HSE06+D3(BJ) run on triclinic ferric chloride in P1, manganese-for-iron substitution (site 1 of 2), 1 in every 8 substituted finished: calculated widest DOS gap near the Fermi level E_F = 2.138 eV, calculated highest occupied to lowest unoccupied eigenvalue gap = 2.138 eV, cell spin magnetic moment = 1 μB, maximum atom-resolved spin moment = 3.984 μB
r2SCAN+rVV10 run on orthorhombic FeO8SbSr4 in Cmmm, neutral strontium vacancy (site 2 of 2), 28-atom supercell (remark: not the ground state) finished: calculated widest DOS gap near the Fermi level E_F = 0.238 eV, calculated highest occupied to lowest unoccupied eigenvalue gap = 0.238 eV